## α-cristobalite SiO2(101) slab with single (Q3) silanols at a coverage of 4.9 nm⁻², C atom (in C5H13O2Si; bonded to 2 H and 2 C) of the adsorbed product of the step O-H* + Si(nPr)(OMe)3 → O-Si(nPr)(OMe)2* + MeOH, surface concentration Γ = 0.61 nm⁻²
HSE06 ΔSCF on r2SCAN+rVV10 geometries results
remark: not checked against measurements; the product may have lower forms
core-level C 1s binding-energy shift (relative to C bonded to 2 H and 2 C in gaseous Si(nPr)(OMe)3): -0.02 eV